Compound, Symmetry, Case, Functional, Remark, Result, experiment
K2CdSnS3Se, Cm, -, HSE06, -, density 3.435 g/cm³; mean distance to the nearest neighbour 2.624 Å; lattice constant a 8.043 Å; lattice constant b 8.152 Å; lattice constant c 7.430 Å; β of the conventional cell 105.9 °, -
TaB2, Pmmn, at the lattice parameters of WB2, PBEsol, -, computed band gap 0.00 eV, "unstrained TaB2 (phase not stated): band gap 0 eV (metallic, no gap)"
Ge2P2Te5, P-3m1, -, rVV10, -, computed band gap 0.20 eV, -
Sc3GaAlN5, I4mm, -, PBEsol, -, shear modulus (Hill average) 156.6 GPa; Young's modulus (Hill average) 377.9 GPa; elastic constant C11 445.1 GPa; elastic constant C12 67.33 GPa; elastic constant C13 132.2 GPa, -
Ti2HfZn, I4/mmm, -, PET-OMat-S (machine-learned potential), -, bulk modulus 101 GPa, -
Nb5Ru, P4/mmm, -, AM05, -, volume 16.9 Å³ per atom, -
Ga2Al3PAs4, R3m, -, PBEsol, without LO-TO splitting, top optical phonon 430 cm⁻¹, -
In2BP3, Imm2, -, PBEsol, -, bulk modulus 85 GPa, -
IrAgCu2Al4, P3m1, -, HISS+SOC, -, volume 15.0 Å³ per atom, -
Cd3Hg2Se5, I-4m2, -, PET-OMat-S (machine-learned potential), -, volume 30.3 Å³ per atom, -
Co4HfGa3, Im-3m, -, HSE12, -, computed band gap 0.00 eV, -
MgLaCu2, Fm-3m, +1.2% isotropic strain within the (111) plane, r2SCAN, -, lowest optical phonon at the zone centre (negative if imaginary) 50.88 cm⁻¹, -
Cd4Zn3S5Te2, R3m, pressure: 1.5 GPa, Stillinger-Weber (force field), without LO-TO splitting, top optical phonon 443 cm⁻¹, -
Ta2Ti2CN, P3m1, -, PBEsol, -, lowest optical phonon at the zone centre (negative if imaginary) 44.42 cm⁻¹, -
Li2AuSi, F-43m, at the lattice parameters of Li2AuGe, r2SCAN+SOC, -, density of states within about 0.2 eV of the Fermi level 0.257 states/eV per atom; mean Fermi velocity 9.369 10⁵ m/s, -
Mg2HfTiO6, R3, -, MS0, -, energy of formation -3.30 eV per atom, -
BeMg3Te4, Cm, -, SCAN+rVV10, -, computed smallest direct gap 2.772 eV, -
La5YIn2N2, I4/mmm, -, WC, -, density of states within about 0.2 eV of the Fermi level 0.535 states/eV per atom, -
VS2, Pa-3, at the lattice parameters of MnS2, LDA, -, density of states within about 0.4 eV of the Fermi level 0.904 states/eV per atom; spin polarisation near the Fermi level 22.26 %; largest spin moment on one atom 1.798 μB, -
NbW3Ti2C3, P3m1, -, r2SCAN-L, -, density of states within about 0.2 eV of the Fermi level 0.443 states/eV per atom, -
Al4PAsSb2, Amm2, -, PBEsol, -, volume 25.2 Å³ per atom, -
WPtAg, P4/nmm, -, HSE06, -, elastic constant C33 259.5 GPa; elastic constant C44 59.42 GPa; Poisson's ratio (Hill average) 0.337; longitudinal speed of sound in a polycrystal 4.098 km/s; transverse speed of sound in a polycrystal 2.030 km/s; elastic Debye temperature 269.3 K, -
NbCrCo, Imma, pressure: 12 GPa, BEEF-vdW, -, density of states within about 0.2 eV of the Fermi level 1.365 states/eV per atom, -
YbNi2Si2, I4/mmm, -, r2SCAN, doubtful, lattice constant a 3.917 Å; lattice constant c 9.557 Å, -